DFT results

At the B2GP-PLYP-D3(BJ)//ωB97X-D3(BJ) level, gaseous IrCl2Br⁺ (quartet, cation of: bromodichloroiridium) (remark: a ground state's spin is unsure) shows a change in electronic energy from quartet to doublet of -0.04 eV.
According to ωB97M-V//ωB97X-D3(BJ), the gas-phase dissociation GeMe3(NSi2H6) → GeMe3 + NSi2H6 (remark: not checked against measurements) has a bond dissociation energy (BDE) at 0 K of 4.18 eV.
According to PBEsol + Landauer transport, the Σ51 (551)[1-10] symmetric tilt grain boundary in fluorite NiSi2 (remark: the same calculation in r2SCAN missed its lab check on pure metals' clean boundaries) has an area-specific resistance of 1.60 fΩ m², an average electron reflection coefficient of 48.3 % and a Landauer conductance per unit cross-sectional area of 0.3024 ×10¹⁵ S/m².
At the rev-vdW-DF2 on r2SCAN+rVV10 geometries level, the reaction Si-H + HF → Si-F + H2 of one molecule with one Si-H bond in amorphous hydrogenated silicon nitride (SiN:H) with 20 atomic percent hydrogen (simulation cell Si44N62H26) (one representative 1.49 Å bond, attacked Si coordinated by 1 H and 3 N, leaving H by 1 Si) (remark: barely checked against measurements; the glass is a bond-switching model; probably about 0.2 eV too low, to judge by coupled cluster on molecules) shows a TS energy (relative to the isolated molecule and bare glass) of 1.32 eV and an activation energy relative to the molecule's lowest-energy state next to the bond of 1.82 eV.